* gas-phase reaction In(OMe) → In + OMe: a collision-limit estimate on ωB97M(2)//PBE0-D3(BJ) (remark: not checked against measurements; spin-orbit coupling is treated only roughly) common logarithm of an upper bound on the high-pressure-limit rate constant in s⁻¹ at 200 °C -21.6, common logarithm of an upper bound on the high-pressure-limit rate constant in s⁻¹ at 300 °C -15.1, common logarithm of an upper bound on the high-pressure-limit rate constant in s⁻¹ at 400 °C -10.6
* WAl<sub>5</sub> (P6<sub>3</sub>22, hexagonal), at stoichiometry: RPBE + transition-state theory with r2SCAN vibrations (remark: the same calculation in r2SCAN missed its lab check on diffusion in compounds; a lower path may exist) in-plane (basal) diffusion activation energy Q of Al at 300 °C (net atomic transport, not tracer) 1.83 eV, log10 D of Al (D in cm²/s, net transport, not tracer) at 100 °C, perpendicular to the c axis -26.0, log10 D of Al (D in cm²/s, net transport, not tracer) at 300 °C, perpendicular to the c axis -17.4, log10 D of Al (D in cm²/s, net transport, not tracer) at 400 °C, perpendicular to the c axis -15.0
* the gas-phase reaction Fe(dmp)3 → Fe(dmp)2 + dmp, dmp: 3-dimethylaminopropyl: PBE0-D3(BJ) (remark: not checked against measurements; a ground state's spin is unsure) bond strength as the dissociation enthalpy at T = 298 K 133.4 kJ mol⁻¹, ΔrS(298 K, 1 bar) 241 J/(mol K)
* gaseous Hf(SiH3)(OMe)3⁺, doublet, cation of: trimethoxo(silyl)hafnium: ωB97X-D3(BJ) Hf-Si internuclear distance 2.996 Å, distance between the central Hf atom and a coordinating O atom 1.891 Å, θ(O–Hf–O) 116 degrees, O-Hf-Si bond angle (min.) 101 degrees, maximum bond angle θ(O-Hf-Si) 102 degrees
* gas-phase ion-pair formation e⁻ + SnMe2(SiH3) → SnMe2⁺ + SiH3⁻ + e⁻: r2SCAN-D4//ωB97X-D3(BJ) (remark: not checked against measurements) reaction threshold energy from thermochemistry at 0 K 7.94 eV
* the fcc Cu(111) / FeB-type TiSi(010) junction, listed from the bottom up, matched at 12:2 surface cells, strained by up to 0.7%, close-packed rows parallel: r2SCAN (remark: an idealized interface) σ<sub>Bader</sub>(Cu, bottom) -2.7 e/nm², areal net Bader charge of the upper TiSi 2.7 e/nm²
* amorphous TiO2 with 4.1 OH per nm², tricarbonyl(trimethylenemethane)ruthenium adsorbed on a full inhibitor layer of 3-hexyne (bound by hexyne + H* → C6H11*; 2.7 per nm²), less one molecule per cell,, 1.46 nm² cell: transition-state theory on rev-vdW-DF2//r2SCAN+rVV10 (remark: not checked against measurements; one patch of a glass that a learned potential made; with estimated vibrations) log10 of the molecular desorption rate constant in s⁻¹ at 150 °C 12.0
* Al(CH2CHCH2)I2 adsorbed on Al/Co-terminated CoAl(110): rev-vdW-DF2 (remark: an adsorbate has partly split; close to its periodic image, so may depend on the cell's size; some starts fell apart, so it may be short-lived) minimum bond length from adsorbed-species iodine to surface aluminum 3.02 Å, maximum C-C bond length within the adsorbate 1.55 Å, C–H bond length in the adsorbate 1.16 Å, Al–C bond length in the adsorbate 2.02 Å, Al–I bond length in the adsorbate 3.08 Å
* La-substituted Pbca Hf<sub>0.5</sub>Zr<sub>0.5</sub>O<sub>2</sub> (antipolar orthorhombic), La/(all cations) = 6.25%, compensating O vacancy site fraction = 1.56%, on a (001) polar-phase template at -3% epitaxial strain, in its own energetically favored orientation, one Hf<sub>15</sub>Zr<sub>15</sub>La<sub>2</sub>O<sub>63</sub> quasirandom configuration: PBEsol (remark: not checked against measurements) pseudocubic short-axis length 4.908 Å, length of the middle pseudocubic axis 5.113 Å, longest pseudocubic lattice parameter 5.311 Å
* the gas-phase ion-pair formation e⁻ + SiH3(SMe) → SiH3⁺ + SMe⁻ + e⁻: CCSD(T)//ωB97X-D3(BJ) (remark: not checked against measurements) reaction threshold energy from thermochemistry at 0 K 9.85 eV
* electron-impact dissociative attachment of TiOBr<sub>2</sub> gas forming TiOBr and Br⁻: B2GP-PLYP-D3(BJ)//ωB97X-D3(BJ) (remark: not checked against measurements) reaction threshold energy from thermochemistry at 0 K 0.85 eV
* wurtzite AlN (P63mc), Ge on N's site, charge 0, spin 1/2, about C1 symmetry, nucleus: Ge with 4 Al at 2.24 to 2.28 Å, part of the defect and with the most spin: r2SCAN on HSE06 geometries (remark: the isotropic part lacks core polarization) isotropic ⁷³Ge hyperfine constant 16.4 MHz, ⁷³Ge dipolar hyperfine constant T (A∥ = a<sub>iso</sub> + 2T) -32.2 MHz